Calculated properties

Compound & Symmetry & Case & experiment & Functional & Remark & Result \\
\hline
hcp Al & P63/mmc & (10-10) surface, 4.9 Å film & Al (Fm-3m): mean surface energy = 0.98 J/m² & PET-OMat-S (machine-learned potential) & - & E_surf 0.73 J/m2 \\
monoclinic GeN8Si5 & No. 6 & neutral vacancy on the Si sublattice (site 3 of 5), 28-atom cell, μi = μi(pure element) & - & MACE-MPA-0+D3(BJ) (machine-learned potential) & - & defect formation enthalpy ΔHf 11.86 eV \\
TiSnS4 & P3m1 & Ta substituting for Ti, 1 in 4 & - & LDA & doubtful & net spin magnetisation per cell 0.014 μB; max. atomic spin moment ms 0.003 μB \\
trigonal AlAs3GaIn & No. 156 & neutral vacancy on the As sublattice (next to 3 Al and 1 In), 24-atom simulation cell & - & HSE06 & doubtful: the step to a band edge, which was taken from another method's bands, may not hold here & calculated E_gap (HOMO-LUMO) 0.000 eV \\
alpha-PbF2 & Pnma & (010) surface, 7.7 Å film & - & PBEsol & - & VBM depth below vacuum 6.61 eV \\
CaFe2P2 & - & slab cut parallel to the (101) plane, thickness ≈ 7 Å, Sb substituted for the outermost P & - & PBE & - & density of states within about 0.2 eV of the Fermi energy 0.768 states/eV per atom; near-EF spin polarization -28.85 %; max. atomic spin moment ms 2.070 μB \\
orthorhombic Ge6NbTa2 & No. 21 & - & - & PBEsol & - & density of states within about 0.4 eV of the Fermi energy 0.336 states/eV per atom \\
HfSTe & - & V substituting for Hf in a sheet, under +2% of biaxial strain in its plane, 8.33% V & - & HSEsol & doubtful: the k-mesh, or the interpolation on it, may be too coarse & electron affinity (EA) 5.24 eV \\